Simulation summary

When TlCu2InCl6 (R-3, rhombohedral) (2 GPa) is calculated with evGW0@r²SCAN, the calculated bandgap energy is 3.50 eV. When Mo4AlSiN2 (P-6m2, hexagonal) is calculated with LDA (remark: doubtful: it includes the strain energy of another functional's geometry), the E_form is -0.49 eV atom⁻¹. When CdBe3SeTe3 (Amm2) is calculated with r²SCAN+SOC, the conduction-band effective mass is 0.22 mₑ. We ran TASK on Al2TeSSe (Cc, monoclinic) and found that its conduction-band effective mass is 0.72 mₑ. We ran PBEsol on Sr2Zn3Al5 (P-4m2, tetragonal) and found that its calculated bandgap energy is 0.00 eV. We ran PBEsol on VRuPt2 (P4/mmm, tetragonal) (fixed VFePt2 cell) and found that its average DOS within approximately ±0.2 eV of the Fermi level is 1.048 states/eV per atom and its average Fermi velocity is 3.040 10⁵ m/s. When Sc2TiN (Immm, orthorhombic) is calculated with PBEsol, the volume per atom is 16.5 Å^3/atom. When SrAl2S4 (I422) is calculated with r²SCANh, the calculated minimum direct energy gap is 5.048 eV. When YNiRh (P-6m2, hexagonal) (fixed YNiCu cell) is calculated with r²SCAN (remark: doubtful: the average over energy may be far from the value at the Fermi level itself, and can even change the other way), the average DOS within approximately ±0.2 eV of the Fermi level is 0.390 states/eV per atom. We ran rev-vdW-DF2 on LiSeSbS (Pm, monoclinic) and found that its Voigt–Reuss–Hill shear modulus is 15.40 GPa, its Hill-averaged Young's modulus is 39.76 GPa, its ν_H is 0.291, its longitudinal sound speed in the polycrystalline material is 3.526 km s⁻¹, its shear sound speed (polycrystalline) is 1.914 km s⁻¹ and its Θ_D (elastic) is 221.4 K. When LiAlS2 (P-3m1) is calculated with PET-OMAD-S (machine-learned potential), the volume per atom is 15.6 Å^3/atom. When TaVWRu (P4mm, tetragonal) (ε_[110] = -3%, uniaxial) is calculated with HSE06, the calculated bandgap energy is 0.00 eV. We ran LDA on HfRuSn (F-43m, cubic) and found that its elastic stiffness c44 is 21.96 GPa, its ν_H is 0.412, its longitudinal sound speed in the polycrystalline material is 4.290 km s⁻¹, its shear sound speed (polycrystalline) is 1.656 km s⁻¹ and its Θ_D (elastic) is 205.3 K. When Pb4SnS4Se (R-3m, rhombohedral) (-1% equibiaxial strain in (0001)) is calculated with GAM, the strain energy is 1.522 meV per atom and the average in-plane normal stress (+ tensile, − compressive) is -0.794 GPa. When scheelite calcium tungsten oxide (ε_[001] = -1%, uniaxial) is calculated with r²SCAN, the static relative permittivity is 10.4. In experiments on unstrained CaWO4 (I41/a), the static permittivity is 10 (ceramic, microwave frequency). We ran LDA on CuGaAl (P4/nmm, tetragonal) and found that its E_form is -0.18 eV atom⁻¹.